DFT (r2SCAN) run on ZrSi2 (#63), (151) surface plane finished: surface energy γ = 1.6 J/m^2